Calculations on interstitial C beneath the TiN(100) surface (1.4 C/nm², most stable site at a depth of 2.15–4.3 Å) with r²SCAN+rVV10 on rescaled rev-vdW-DF2 geometries (remark: the same calculation in rev-vdW-DF2 missed its lab check on pure metals; a host atom moved far off its site; reference state: run without spin, though it may be magnetic) yield a ΔE vs. C(ads) of 2.69 eV.